r²SCAN run on (10-10) NbCr2 surface (P63/mmc), t_film = 8.4 Å finished: average nearest-neighbour interatomic distance = 2.425 angstrom, z_max − z_min of the slab's atomic positions = 6.806 angstrom, minimum distance between any two atoms = 2.169 angstrom
TASK run on LiZrPdIn (F-43m), cadmium atom occupying an indium lattice site (CdIn), site fraction 1/8 finished: calculated widest band gap in the vicinity of the Fermi level = 0.967 eV, calculated energy separation between the highest filled and lowest empty states = 0.000 eV
LDA run on (11-20) ordered AlAs0.5Sb0.5 surface (P3m1), t_film = 6.3 Å (remark: doubtful: it includes the strain energy of another functional's geometry) finished: surface formation energy = 0.70 J m-2
HSE06+D3(BJ) run on Pt4S2Se3Te3 (Cm), sheet, 1 layer finished: calculated direct band gap = 1.104 eV
HSE run on AgGa7 (Fm-3m), neutral antisite silver on the gallium sublattice (AgGa) (next to 2 Ag and 10 Ga), 32-atom supercell (remark: doubtful) finished: density of states within about 0.4 eV of the Fermi energy = 0.314 states/eV per atom
r2SCAN+D3(BJ)-ATM+SOC run on ordered CuGaSe0.5Te1.5 (C2), neutral selenium monovacancy (VSe), 32-atom simulation cell, with respect to the elemental phases (remark: doubtful: it includes the strain energy of another functional's geometry) finished: defect formation energy = 2.98 eV
r2SCAN+D3(BJ) run on Nb3S4 (P-3m1), two-dimensional crystal, 2-layer stack finished: density of states within about 0.2 eV of the Fermi energy = 0.275 states/eV per atom
r²SCAN run on (11-20) NiAs-type magnesium telluride surface, t_film = 6.3 Å finished: calculated band gap = 1.45 eV [experimental value: bulk MgTe (phase not stated): band gap 3.5 eV (approximate value)]
HSE run on Mg2CdHgSeTe3 (Pm) finished: m_h* (harmonic average over directions) = 0.393 m0, formation energy referenced to the Pm phases of Mg2Cd2SeTe3 and Mg2Hg2SeTe3 = 0.091 meV/atom
GGA-PBEsol run on ZrSc2Pt3Zn3 (Amm2) finished: B_0 = 132 GPa
GGA-PBEsol run on ScRu2Bi, (110)-cut slab, thickness ≈ 9 Å, Fe substituted for the outermost Ru finished: density of states within about 0.2 eV of the Fermi energy = 0.941 states/eV per atom, near-E_F spin polarization = -8.64 %, highest spin magnetic moment among all atomic sites = 2.502 Bohr magnetons
r²SCAN run on zirconium(II) iodide, neutral iodine monovacancy (VI) (site 2 of 2) in a sheet, 36-atom supercell finished: valence band maximum below the vacuum level = 4.00 eV